Calculated properties

| crystal | theory | remark | energy of the substitutional B above the most stable state of B there [eV] | energy of the interstitial B above the most stable state of B there [eV] |
|---|---|---|---|---|
| B migration along the hcp Ru (11-21)[1-100] symmetric tilt GB | DFT-PBEsol | the same calculation in r2SCAN missed its lab check | 0.20 | 0.00 |